Simulation summary

We ran ωB97M-V//ωB97X-D3(BJ) on the reaction CrOF3⁺(g) → CrOF2⁺(g) + F(g) (remark: not checked against measurements; the double hybrid and the other functionals disagree; unsure, as CCSD(T) disagrees) and found that its dissociation energy at 0 K is 3.20 eV.

When the gas-phase dissociation SiCl2(PH3)⁻ (in loosely held pieces) → SiCl(PH3)⁻ + Cl is calculated with ωB97M-V//ωB97X-D3(BJ) (remark: not checked against measurements; a ground state's spin is unsure), the dissociation energy at 0 K is 4.40 eV.